Simulation summary

r2SCAN meta-GGA predicts that the (Mg_Al–C_O) defect complex in sapphire (Al2O3) (charge +1, C1 symmetry, atom: the defect's Mg, with 5 O and 1 C as neighbours) has a single-atom (Einstein) wavenumber (stiffest axis, with all other atoms held) of 544 cm-1, a single-atom (Einstein) wavenumber (middle axis, with all other atoms held) of 385 cm-1 and a single-atom (Einstein) wavenumber (softest axis, with all other atoms held) of 369 cm-1. PBEsol at r²SCAN's lattice gives Si_N in beta-Si3N4 [#176] (charge +2, C1 but nearly C3 symmetry, atom: the defect's Si, with 1 N and 3 Si as neighbours) a single-atom (Einstein) wavenumber (stiffest axis, with all other atoms held) of 458 cm-1. r2SCAN meta-GGA gives Si on Hf's site next to a vacancy of O in monoclinic HfO2 [P21/c] (charge 0, at a 3-fold site of O, C1 symmetry, atom: the defect's Si, with 3 O as neighbours) a single-atom (Einstein) wavenumber (stiffest axis, with all other atoms held) of 489 cm-1, a single-atom (Einstein) wavenumber (middle axis, with all other atoms held) of 433 cm-1 and a single-atom (Einstein) wavenumber (softest axis, with all other atoms held) of 379 cm-1. r2SCAN meta-GGA gives the (H_i–Ca_Ga) defect complex in beta-Ga2O3 [#12] (charge 0, at a 6-fold site of Ga, C1 symmetry, atom: the defect's H, with 1 O as neighbours) a single-atom (Einstein) wavenumber (stiffest axis, with all other atoms held) of 2838 cm-1, a single-atom (Einstein) wavenumber (middle axis, with all other atoms held) of 1294 cm-1 and a single-atom (Einstein) wavenumber (softest axis, with all other atoms held) of 912 cm-1. r2SCAN meta-GGA predicts that the (Sn_Si–C_Si) defect complex in diamond cubic Si [#227] (charge 0, C3v symmetry, atom: the defect's C, with 3 Si and 1 Sn as neighbours) has a single-atom (Einstein) wavenumber (stiffest axis, with all other atoms held) of 585 cm-1, a single-atom (Einstein) wavenumber (middle axis, with all other atoms held) of 581 cm-1 and a single-atom (Einstein) wavenumber (softest axis, with all other atoms held) of 522 cm-1. PBEsol at r²SCAN's lattice predicts that F on C's site next to N on C's site in 4H-SiC [P63mc] (4H polytype, charge 0, C1 symmetry, atom: the defect's N, with 3 Si as neighbours) has a single-atom (Einstein) wavenumber (stiffest axis, with all other atoms held) of 797 cm-1. r2SCAN meta-GGA predicts that the (H_i–P_Si) defect complex in quartz (SiO2) [#154] (charge 0, C1 symmetry, atom: the defect's H, with 1 P as neighbours) has a single-atom (Einstein) wavenumber (stiffest axis, with all other atoms held) of 2409 cm-1, a single-atom (Einstein) wavenumber (middle axis, with all other atoms held) of 1398 cm-1 and a single-atom (Einstein) wavenumber (softest axis, with all other atoms held) of 1201 cm-1.